r2SCAN gives Ag2ZnGeS4 (Pmn21) a per-axis rms displacement of Ag atoms from equilibrium at 0 K of 0.055 Å, a per-axis rms displacement of Zn atoms from equilibrium at 0 K of 0.050 Å, a per-axis rms displacement of Ge atoms from equilibrium at 0 K of 0.042 Å and a per-axis rms displacement of S atoms from equilibrium at 0 K of 0.053 Å.

r2SCAN+U predicts that Ba4FeTaO8 (Cmmm) has a per-axis rms displacement of Ba atoms from equilibrium at 0 K of 0.036 Å, a per-axis rms displacement of Fe atoms from equilibrium at 0 K of 0.040 Å, a per-axis rms displacement of Ta atoms from equilibrium at 0 K of 0.027 Å and a per-axis rms displacement of O atoms from equilibrium at 0 K of 0.060 Å.

r2SCAN gives WAlB (Cmcm) a per-axis rms displacement of W atoms from equilibrium at 0 K of 0.025 Å, a per-axis rms displacement of Al atoms from equilibrium at 0 K of 0.046 Å and a per-axis rms displacement of B atoms from equilibrium at 0 K of 0.054 Å.

r2SCAN+rVV10 gives BeCdSn2As4 (I-42m) a per-axis rms displacement of Be atoms from equilibrium at 0 K of 0.069 Å, a per-axis rms displacement of Cd atoms from equilibrium at 0 K of 0.044 Å, a per-axis rms displacement of Sn atoms from equilibrium at 0 K of 0.038 Å and a per-axis rms displacement of As atoms from equilibrium at 0 K of 0.042 Å.

r2SCAN predicts that Ba2Zn2AsPO (Cm) has a per-axis rms displacement of Ba atoms from equilibrium at 0 K of 0.040 Å, a per-axis rms displacement of Zn atoms from equilibrium at 0 K of 0.046 Å, a per-axis rms displacement of As atoms from equilibrium at 0 K of 0.042 Å, a per-axis rms displacement of P atoms from equilibrium at 0 K of 0.052 Å and a per-axis rms displacement of O atoms from equilibrium at 0 K of 0.066 Å.

r2SCAN+rVV10 gives RbUBr6 (R-3) a per-axis rms displacement of Rb atoms from equilibrium at 0 K of 0.071 Å, a per-axis rms displacement of U atoms from equilibrium at 0 K of 0.035 Å and a per-axis rms displacement of Br atoms from equilibrium at 0 K of 0.057 Å.

r2SCAN gives η-Ti4Cu2O a per-axis rms displacement of Ti atoms from equilibrium at 0 K of 0.041 Å, a per-axis rms displacement of Cu atoms from equilibrium at 0 K of 0.041 Å and a per-axis rms displacement of O atoms from equilibrium at 0 K of 0.052 Å.

r2SCAN gives MgP (P42/mnm) a per-axis rms displacement of Mg atoms from equilibrium at 0 K of 0.059 Å and a per-axis rms displacement of P atoms from equilibrium at 0 K of 0.053 Å.

r2SCAN gives K3GeO3(NH2) (P-1) a per-axis rms displacement of K atoms from equilibrium at 0 K of 0.062 Å, a per-axis rms displacement of Ge atoms from equilibrium at 0 K of 0.041 Å, a per-axis rms displacement of O atoms from equilibrium at 0 K of 0.068 Å, a per-axis rms displacement of N atoms from equilibrium at 0 K of 0.071 Å and a per-axis rms displacement of H atoms from equilibrium at 0 K of 0.134 Å.

r2SCAN gives dilithium acetylide (Immm) a per-axis rms displacement of Li atoms from equilibrium at 0 K of 0.087 Å and a per-axis rms displacement of C atoms from equilibrium at 0 K of 0.070 Å.

r2SCAN gives strontium orthoborate (R-3c) a per-axis rms displacement of Sr atoms from equilibrium at 0 K of 0.041 Å, a per-axis rms displacement of B atoms from equilibrium at 0 K of 0.055 Å and a per-axis rms displacement of O atoms from equilibrium at 0 K of 0.062 Å.

r2SCAN predicts that langasite-type Ba3Zn3(TeO6)(PO4)2 has a per-axis rms displacement of Ba atoms from equilibrium at 0 K of 0.038 Å, a per-axis rms displacement of Zn atoms from equilibrium at 0 K of 0.044 Å, a per-axis rms displacement of P atoms from equilibrium at 0 K of 0.041 Å, a per-axis rms displacement of Te atoms from equilibrium at 0 K of 0.032 Å and a per-axis rms displacement of O atoms from equilibrium at 0 K of 0.062 Å.

r2SCAN gives half-Heusler ErPdSb a per-axis rms displacement of Er atoms from equilibrium at 0 K of 0.032 Å, a per-axis rms displacement of Pd atoms from equilibrium at 0 K of 0.038 Å and a per-axis rms displacement of Sb atoms from equilibrium at 0 K of 0.034 Å.

r2SCAN gives ordered FeSe0.5S1.5 (Pm) a per-axis rms displacement of Fe atoms from equilibrium at 0 K of 0.035 Å, a per-axis rms displacement of Se atoms from equilibrium at 0 K of 0.033 Å and a per-axis rms displacement of S atoms from equilibrium at 0 K of 0.042 Å.

r2SCAN predicts that Mn2C (Pnnm) has a per-axis rms displacement of Mn atoms from equilibrium at 0 K of 0.040 Å and a per-axis rms displacement of C atoms from equilibrium at 0 K of 0.054 Å.

r2SCAN+rVV10 gives GaCrSe3 (Cmc21) a per-axis rms displacement of Ga atoms from equilibrium at 0 K of 0.044 Å, a per-axis rms displacement of Cr atoms from equilibrium at 0 K of 0.043 Å and a per-axis rms displacement of Se atoms from equilibrium at 0 K of 0.042 Å.

r2SCAN gives ScZn12 (I4/mmm) a per-axis rms displacement of Sc atoms from equilibrium at 0 K of 0.049 Å and a per-axis rms displacement of Zn atoms from equilibrium at 0 K of 0.048 Å.

r2SCAN+rVV10 predicts that AlSiS3 (P-31m) has a per-axis rms displacement of Al atoms from equilibrium at 0 K of 0.054 Å, a per-axis rms displacement of Si atoms from equilibrium at 0 K of 0.048 Å and a per-axis rms displacement of S atoms from equilibrium at 0 K of 0.050 Å.

r2SCAN gives Sr2SnIrO6 (P21/c) a per-axis rms displacement of Sr atoms from equilibrium at 0 K of 0.040 Å, a per-axis rms displacement of Sn atoms from equilibrium at 0 K of 0.029 Å, a per-axis rms displacement of Ir atoms from equilibrium at 0 K of 0.025 Å and a per-axis rms displacement of O atoms from equilibrium at 0 K of 0.059 Å.

r2SCAN+U predicts that Mg6MnVO8 (P4/mmm) has a per-axis rms displacement of Mg atoms from equilibrium at 0 K of 0.048 Å, a per-axis rms displacement of Mn atoms from equilibrium at 0 K of 0.040 Å, a per-axis rms displacement of V atoms from equilibrium at 0 K of 0.037 Å and a per-axis rms displacement of O atoms from equilibrium at 0 K of 0.052 Å.

r2SCAN gives NaSr3RuO6 (R-3c) a per-axis rms displacement of Na atoms from equilibrium at 0 K of 0.059 Å, a per-axis rms displacement of Sr atoms from equilibrium at 0 K of 0.039 Å, a per-axis rms displacement of Ru atoms from equilibrium at 0 K of 0.030 Å and a per-axis rms displacement of O atoms from equilibrium at 0 K of 0.057 Å.

r2SCAN+rVV10 predicts that Ba2Bi2O2S3 (C2/m) has a per-axis rms displacement of Ba atoms from equilibrium at 0 K of 0.038 Å, a per-axis rms displacement of Bi atoms from equilibrium at 0 K of 0.035 Å, a per-axis rms displacement of O atoms from equilibrium at 0 K of 0.060 Å and a per-axis rms displacement of S atoms from equilibrium at 0 K of 0.059 Å.

r2SCAN gives modified spinel dimagnesium silicate a per-axis rms displacement of Mg atoms from equilibrium at 0 K of 0.048 Å, a per-axis rms displacement of Si atoms from equilibrium at 0 K of 0.038 Å and a per-axis rms displacement of O atoms from equilibrium at 0 K of 0.050 Å.

r2SCAN predicts that YMgNi4 (F-43m) has a per-axis rms displacement of Y atoms from equilibrium at 0 K of 0.038 Å, a per-axis rms displacement of Mg atoms from equilibrium at 0 K of 0.057 Å and a per-axis rms displacement of Ni atoms from equilibrium at 0 K of 0.042 Å.